Computed values

Crystal & Space group & System & Method & Remark & Result \\
\hline
H/Si(100)-(2×1) (1 H per dimer atom, then H → F at 5.1 nm⁻²) & - & recoil ejection of SiF from the surface, kick along the outward normal to the group SiF as a whole, which has 3 Si-Si bonds to the surface and whose Si lies 1.52 Å below the highest atom, 1.18 nm² cell at 0 K & r²SCAN+rVV10 on r²SCAN geometries & the same calculation in r2SCAN missed its lab check on differences between elements' cohesive energies & energy cost of removing a neutral SiF group with both fragment and surface held rigid 6.50 eV \\
β-trisilicon tetranitride & - & C(Si)–O(i) complex, in its lowest form at each charge & r²SCAN & not checked against measurements & Ω_rel for q = -2 with E_F at the valence-band maximum 3.3 Å3; ΔV_rel (q = -2, E_F = E_C) -1.3 Å3; ∂E^f/∂ε_biax, (001) plane, tensile ε > 0, q = -2, E_F = VBM -130 meV/%; dE_f/dε for uniaxial stress ∥ [100] (ε > 0 in tension, q = -2, E_F = E_VBM, min. over orientations) -95 meV/%; max. dE_f/dε over orientations (uniaxial stress ∥ [100], tensile ε > 0, q = -2, E_F = E_VBM) -4 meV/% \\
copper & Fm-3m & freestanding 0.72 nm (100) film, 4 atomic layers & r²SCAN & - & relaxed d_1,2 (top layer = 1) 1.744 angstrom; relaxed d_2,3 (top layer = 1) 1.818 angstrom; relaxed d_3,4 (top layer = 1) 1.744 angstrom \\
reaction RhCp(CO)2* → Rh(cyclo[CCHCHCHCH])(CO)2* + H* on Rh(211) & - & - & RPBE//rev-vdW-DF2 & this method puts whole depositions too far uphill; a bond is so stretched that an adsorbate may be little more than its pieces & reaction energy E_rxn, non-interacting separate adsorbates 0.30 eV \\
theta-Al2O3 & C2/m & F migration by the vacancy mechanism, path: the lowest for long-range travel along one line, on O's site, paired with a vacancy of O, charge +3 & PBEsol & the pair may not be bound; a rival form or path lies close; not checked against measurements & lowest principal value of the elastic dipole difference, saddle point minus orientation-averaged ground state (positive = expansive) -8.0 eV; middle principal value of the elastic dipole difference between the transition state and the orientational average of the ground state, positive for expansion 5.9 eV; max. principal value of the migration dipole tensor, transition state minus orientational average of the ground state (> 0 for expansion) 11.1 eV \\
amorphous SiOCN (hydrogen content 11 at.%, cell composition Si40O40N18C10H14) & - & one Kr atom, at one cell's lowest site, centred 2.85 Å from the nearest atom of the undisturbed glass, closest contact Kr to H 2.85 Å & r²SCAN on r²SCAN+rVV10 geometries & not checked against measurements; the glass is a bond-switching model & solution energy (relative to the free gas, negative if bound) 0.00 eV \\
4H-SiC & P63mc & N on C's site next to P on C's site, 4H polytype, charge +1, spin 1/2, on the hexagonal site of C and the hexagonal site of C, about C1 symmetry, nucleus: Si with 3 C at 1.87 to 1.89 Å and 1 N at 1.90 Å, 2.74 Å from the atom with the most spin & HSE06 & sensitive to the k-mesh & integrated spin magnetization in the atom's Voronoi volume 0.089 electrons; N_p↑ − N_p↓ in the atom's PAW sphere 0.013 electrons; N_d↑ − N_d↓ in the atom's PAW sphere 0.015 electrons \\
gas-phase reaction AlCl2(OtBu) → AlCl2 + OtBu & - & - & CCSD(T)//PBE0-D3(BJ) & not checked against measurements & enthalpy of bond dissociation at 298 K 487.6 kJ/mol \\
acidic hydrolysis of SiH3-Br with H3O⁺ in aqueous solution (Si–Br bond scission) & - & 3 further explicit waters, etchant at 1 mol/L, associative path & LC-ωPBE-D3(BJ)/SMD//B3LYP-D4 & this method missed its lab check; rough, as its top isn't a saddle; probably too high, as the hydronium must stay beside the bond & overall free-energy barrier ΔG‡ (25 °C, largest climb from the reactants or any earlier minimum) 55.8 kJ/mol; base-10 logarithm of the per-bond Eyring rate in s⁻¹ at 25 °C and an etchant concentration of 1 mol L⁻¹ 3.0 \\
clean Si(001)-(2×1) with a top layer of Ge & - & reaction As4(g) → As4* (adsorption of a growth species), 2.36 nm² cell & HSE06-D3(BJ)//r²SCAN+rVV10 & not checked against measurements & adsorption energy (negative values indicate binding) -1.75 eV \\
Hf-substituted perovskite CaTiO3 (2 Hf on Ti sites per 8 formula units) & - & one quasi-random cell, stress-free, space group P21, pseudocubic axes a ≤ b ≤ c & LDA & the same calculation in PBEsol on the r2SCAN+rVV10 structure missed its lab check & optical relative permittivity parallel to a 5.76; ε_∞ along b 5.64; electronic (ion-clamped) permittivity along c 5.71 \\
the aqueous cleavage of the Si-N bond of Si(NH2)3-N(SiH3)2 (a cluster model of silicon nitride) by acid hydrolysis with H3O⁺ & - & 3 further explicit waters, etchant at 1 mol/L, associative path & ωB97M-V/C-PCM//B3LYP-D4 & this method missed its lab check; probably overstates the barrier, as another protonated group would leave first; ωB97M-V's Si-N barriers are far below those from measured etch rates & overall free-energy barrier ΔG‡ (25 °C, largest climb from the reactants or any earlier minimum) 83.0 kJ/mol; base-10 logarithm of the per-bond Eyring rate in s⁻¹ at 25 °C and an etchant concentration of 1 mol L⁻¹ -1.7 \\